Computed values

According to r²SCAN on PBEsol geometries, Zn_Ta at the 1/2⟨111⟩ edge dislocation in elemental tantalum (Im-3m) (dislocation with b = 1/2⟨111⟩ lying along ⟨112⟩ in the (110) slip plane, defect–image distance 8.0 Å along the line) (remark: this method missed its lab check) has a binding energy to the dislocation (positive = attractive) of 0.62 eV.
At the r²SCAN+rVV10 level, the reaction SiH2Br2(g) → SiH2Br* + Br* (dissociative adsorption; the two halves go to the two atoms of one dimer) at whichever two nearby dimer atoms give the lowest path (bare Si and bare Si) on clean Si(001)-(2×1) (A = 2.36 nm² per surface cell) (remark: this method missed its lab check on barriers) shows an Ea (relative to the adsorbed state) of 0.08 eV and a ΔE‡_overall, largest rise from any state to a subsequent one of 0.08 eV.
At the DFT-r2SCAN level, an O atom (bonded to 2 In and 2 Ga; 3.66 Å from the defect) at an O vacancy holding one H (charge +1; as H on metal; the missing O was bonded to 1 In, 1 Ga and 1 Zn; nearest metals Ga at 1.8 Å, In at 2.1 Å, Zn at 2.3 Å, Ga at 3.1 Å and In at 3.7 Å) in amorphous mixed oxide of indium, gallium and zinc in the atomic proportions 3:2:1 (remark: not checked against measurements; a learned potential made the glass; without the cell's charged background, about 0.2 eV higher per unit of positive charge; with the core hole its sign may differ) shows an initial-state O 1s core-level binding energy shift relative to the O average in the defect-free film of 0.60 eV and an O 1s binding energy shift in the initial-state approximation, relative to the same atom without the defect of 0.12 eV.
According to PBEsol ΔSCF on r²SCAN+rVV10 geometries, an F atom (bonded to Si, and to Hf of the surface) of intact adsorbed SiF4 on HfO2(001) (monoclinic, aminated, 3.8 bridging NH2 + 3.8 bridging OH per nm²) (surface coverage 0.95 nm⁻²) (remark: its lab check passed, but had no case like this; the surface is metastable, as it has a lower form) has a BE(F 1s) relative to E_vac of the surface prior to adsorption (single-line experimental calibration) of 689.93 eV.
According to LAK on r²SCAN geometries, an In atom (neighbours O at 2.02, 2.07, 2.17, 2.18 and 2.24 Å; nearest metal Ga at 3.08 Å; 3.07 Å from the defect) at an O vacancy (charge +2; the missing O was bonded to 1 In and 2 Ga; nearest metals Ga at 2.4 Å, In at 2.5 Å, Ga at 2.5 Å, In at 3.1 Å and Ga at 3.6 Å) in amorphous In-Ga-O with In:Ga = 1:2 (remark: such values missed their lab check, which had only other elements; a learned potential made the glass; includes a lasting rearrangement of the glass) has a QCC C_Q for In-115 of -236 MHz and a quadrupolar asymmetry of 0.40.
At the ωB97M-V//r²SCAN+rVV10 level, the reaction HCl(g) → Cl* + H* (dissociative adsorption; Cl goes to the Al adatom and H to the N rest atom) at an adatom and the nearest rest atom (bare Al and bare N) on AlN (000-1) surface, 2×2, Al adatoms, otherwise adsorbate-free (A = 1.00 nm² per surface cell) (remark: not checked against measurements) shows an overall reaction energy, from the separated reactants to the product of -4.34 eV.
At the ωB97M-V/SMD//B3LYP-D4 level, the aqueous cleavage of the Si-Sb bond of SiF3-SbH2 (a cluster model of antimony-doped silicon) by water (3 further explicit waters, in pure water, associative path) (remark: this method missed its lab check) shows a Gibbs free energy change from the separated reactants to the product complex at 25 °C of -59.0 kJ mol⁻¹.
According to DFT-r2SCAN, a primary Sb recoil in gallium(III) antimonide (F-43m) (4-fold coordinated by Ga, 144 atoms in the cell, 0 K, knock-on direction ≈3° from [111] and 68° from an outward bond vector, Ga atom 4.5 Å ahead and 2.3 Å off that line, one run with recoil energy 11.9 eV) (remark: not checked against measurements) has an E_stored (relaxed defect configuration) of 3.03 eV.
According to transition-state theory with Eckart tunneling on PBE0-D3(BJ)//ωB97X-D3(BJ), the gas-phase reaction W((CH3)3CN)2(N(CH3)2)2 + NH3 ⟶ W((CH3)3CNH)((CH3)3CN)(N(CH3)2)2(NH2), an addition (remark: not checked against measurements; may be far slower at low pressure) has a log₁₀ of the second-order rate constant (cm³ molecule⁻¹ s⁻¹) in the infinite-pressure limit at 100 °C of -26.0, a log₁₀ of the second-order rate constant (cm³ molecule⁻¹ s⁻¹) in the infinite-pressure limit at 200 °C of -23.7, a log₁₀ of the second-order rate constant (cm³ molecule⁻¹ s⁻¹) in the infinite-pressure limit at 300 °C of -22.1 and a log₁₀ of the second-order rate constant (cm³ molecule⁻¹ s⁻¹) in the infinite-pressure limit at 400 °C of -20.9.
According to DFT-PBEsol, rutile TiO2 with 2 La_Ti and 1 V_O per 16-f.u. cell (stress-free P1 structure, lowest-energy arrangement identified) (remark: not checked against measurements; the rutile cell is partly reconstructed; the rutile cell can't hold a distortion that may lower it) has a lowest zone-centre optical mode frequency (47-atom cell, LO–TO splitting neglected) of 28 cm⁻¹.
At the r²SCAN ΔSCF on HSE06 geometries level, an O atom (bonded to 3 Al at 1.79 to 2.19 Å and 1 Hf at 2.34 Å; 2.4 Å from the defect's centre; 1.5 Å into the amorphous Al2O3 from the interface) at an O vacancy (charge +2; 0.3 Å into the amorphous Al2O3 from the interface) in a stack of a-HfO2/a-Al2O3 stack (remark: atoms' shifts narrowly missed their lab check; one small model of the interface; includes a wider rearrangement of the stack; atoms move off their sites; the defect has rebonded away from its first site) shows an O 1s binding energy shift relative to the average inside the defect-free amorphous Al2O3 of 0.76 eV.
At the DFT-r2SCAN level, an F-containing O vacancy near the Al2O3 interface with the 4H-SiC(0001) face (0.8 Å into the amorphous Al2O3 from interface 1, the Si face (0001) of 4H-SiC against Al2O3) (remark: one site in one model; the glass itself may hold the carrier; includes a wider rearrangement of the stack; the same calculation in HSE06 missed its lab check) shows a +1/-1 CTL referenced to the 4H-SiC VBM of 2.59 eV.
According to r²SCAN with HSE06 band edges, the cobalt interstitial in calcium difluoride (Fm-3m) (best-case growth conditions for incorporation, μ_Co = 0 eV with the elemental standard state as zero) (remark: a lower state may be missing; not checked against measurements) has a formation energy in the +1 charge state with the Fermi level at the valence band maximum of -1.61 eV, a formation energy in the 0 charge state with the Fermi level at the valence band maximum of 6.30 eV, a formation energy in the -1 charge state with the Fermi level at the valence band maximum of 14.48 eV and a formation energy in the -2 charge state with the Fermi level at the valence band maximum of 23.05 eV.
At the DFT-r2SCAN level, a palladium substitutional on aluminum in AlInP2 (P-4m2) (remark: the spin is unsure) shows a number of unpaired electrons in the -2 charge state of 1 and a Pd site-projected magnetic moment inside the PAW augmentation sphere, defect charge -2 of 0.37 μB.
At the DFT-HSE06 level, carbon on the silicon site neighboring a fluorine substitutional on carbon in 4H-carborundum (P63mc) (4H polytype, charge 0, spin 1/2, on the hexagonal site of Si and the quasi-cubic site of C, about Cs symmetry, nucleus: C with 1 C at 1.57 Å and 3 Si at 1.90 to 1.95 Å, 1.57 Å from the atom with the most spin, mean of 2 alike) shows a principal ¹³C hyperfine coupling constant of smallest magnitude of -15.4 MHz, a ¹³C hyperfine principal value A2 (intermediate in magnitude) of -19.9 MHz, an A(¹³C) principal value (largest in magnitude) of -21.9 MHz and a core-polarization contribution to the ¹³C isotropic hyperfine coupling constant of 1.06 MHz.
At the PBEsol ΔSCF on r²SCAN+rVV10 geometries level, a C atom (in a molecule with no bond to the surface; bonded to 3 C and Ru; one of 2 alike) of intact adsorbed Ru(EtCp)2 on bare MgO(100) surface (surface coverage 0.71 nm⁻²) (remark: not checked against measurements) shows a core-level C 1s binding-energy shift (relative to C bonded to 3 C and Ru in gaseous Ru(EtCp)2) of -0.70 eV.